r2SCAN predicts that BaLa2In2O7 (P42/mnm) has a phonon MFP at 50% of cumulative κ_L at 300 K from the Boltzmann transport equation with r2SCAN of 28.3 nm and a four-phonon scattering fraction for heat-carrying modes at 300 K from the Boltzmann transport equation with r2SCAN of 7.4 %.
r2SCAN+rVV10 gives Mg3VS4 (P63/mmc) a phonon MFP at 50% of cumulative κ_L at 300 K from the Boltzmann transport equation with r2SCAN of 20.6 nm and a four-phonon scattering fraction for heat-carrying modes at 300 K from the Boltzmann transport equation with r2SCAN of 8.0 %.
r2SCAN gives La2InO2 (I4/mmm, no. 139) a phonon MFP at 50% of cumulative κ_L at 300 K from the Boltzmann transport equation with r2SCAN of 5.5 nm and a four-phonon scattering fraction for heat-carrying modes at 300 K from the Boltzmann transport equation with r2SCAN of 11.0 %.
r2SCAN gives La4B6O15 (C2/c, no. 15) a phonon MFP at 50% of cumulative κ_L at 300 K from the Boltzmann transport equation with r2SCAN of 36.8 nm and a four-phonon scattering fraction for heat-carrying modes at 300 K from the Boltzmann transport equation with r2SCAN of 4.0 %.
r2SCAN predicts that Y4Mg3In14Sn3N24 (Cm, no. 8) has a phonon MFP at 50% of cumulative κ_L at 300 K from the Boltzmann transport equation with r2SCAN of 164.4 nm, a mean κ_lat at 300 K with no phonon–isotope scattering (r2SCAN phonon BTE) of 18.36 W m-1 K-1 and a four-phonon scattering fraction for heat-carrying modes at 300 K from the Boltzmann transport equation with r2SCAN of 5.0 %.
r2SCAN predicts that monoclinic WO2 (P21/c, no. 14) has a phonon MFP at 50% of cumulative κ_L at 300 K from the Boltzmann transport equation with r2SCAN of 155.2 nm and a four-phonon scattering fraction for heat-carrying modes at 300 K from the Boltzmann transport equation with r2SCAN of 1.8 %.
r2SCAN+rVV10 gives YIn11N12 (Cmc21, no. 36) a phonon MFP at 50% of cumulative κ_L at 300 K from the Boltzmann transport equation with r2SCAN of 132.4 nm and a four-phonon scattering fraction for heat-carrying modes at 300 K from the Boltzmann transport equation with r2SCAN of 7.1 %.
r2SCAN+rVV10 predicts that patronite VS4 has a phonon MFP at 50% of cumulative κ_L at 300 K from the Boltzmann transport equation with r2SCAN of 38.1 nm and a four-phonon scattering fraction for heat-carrying modes at 300 K from the Boltzmann transport equation with r2SCAN of 10.0 %.
r2SCAN gives CuFeSe2 (P-42m) a phonon MFP at 50% of cumulative κ_L at 300 K from the Boltzmann transport equation with r2SCAN of 155.4 nm and a four-phonon contribution to the total scattering rate of heat-carrying phonons at 300 K (r2SCAN) of 14 %.
r2SCAN+rVV10 gives Ge7Se (C2/m, no. 12) a phonon MFP at 50% of cumulative κ_L at 300 K from the Boltzmann transport equation with r2SCAN of 43.4 nm and a four-phonon scattering fraction for heat-carrying modes at 300 K from the Boltzmann transport equation with r2SCAN of 8.3 %.
r2SCAN predicts that CdAlGe3Si3AsS (R3m, no. 160) has a phonon MFP at 50% of cumulative κ_L at 300 K from the Boltzmann transport equation with r2SCAN of 70.3 nm, a four-phonon scattering fraction for heat-carrying modes at 300 K from the Boltzmann transport equation with r2SCAN of 15.1 % and a relative increase in r²SCAN κ_lat at T = 300 K on removing phonon-isotope scattering of 19.7 %.
r2SCAN predicts that cuspidine-type Gd4Ga2O9 has a phonon MFP at 50% of cumulative κ_L at 300 K from the Boltzmann transport equation with r2SCAN of 54.2 nm and a four-phonon scattering fraction for heat-carrying modes at 300 K from the Boltzmann transport equation with r2SCAN of 7.3 %.